DFT results

ZnGe4(NH3)2S9 in I212121
functional: hybrid DFT (HSE06)
volume: 46.5 Å³ per atom

Tl2MoO6 in P-1, triclinic
functional: DFT (r2SCAN)
volume: 13.5 Å³ per atom

AgInZrTe4 in C2, monoclinic
functional: r2SCAN+rVV10
volume: 32.3 Å³ per atom

WMo2N3 in Amm2, orthorhombic
functional: DFT (r2SCAN)
volume: 10.9 Å³ per atom

LaCr3 in I4/mmm
functional: DFT (r2SCAN)
volume: 20.3 Å³ per atom

LiCa6Ni5N6 in P2/m, monoclinic
functional: DFT (PBEsol)
volume: 14.5 Å³ per atom

Mn3As in Pm-3n
functional: DFT (r2SCAN)
volume: 14.2 Å³ per atom

HfAl4GeSb in Amm2, orthorhombic
functional: DFT (r2SCAN)
volume: 21.1 Å³ per atom